{"formula": "unsupported (001) nanosheet comprising 6 cationic layers of orthorhombic Pca21-Hf0.5Zr0.5O2", "case": "c polar axis, Hf and Zr ordered in alternate planes, 1×2 lateral cell, 2 pairs of OH⁻ (positive face) and H⁺ (negative face), 2 Ga at Hf sites plus 1 O vacancy per 53 Å² cell, dopants in the surface cation layer of the negative face", "xc": "r2SCAN+rVV10", "remark": "not checked against measurements; includes a lasting rearrangement of the host", "average ECN of Ga": 4.5, "mean Ga bond distance [Å]": 1.944, "average Bader effective charge of Ga [e]": 1.92, "shortest Ga–Ga distance [Å]": 3.72, "shortest Ga–vacancy distance d(Ga–V_O) [Å]": 2.52, "mean per-bond change in bond vector at large distances from the dopants [Å]": 0.01}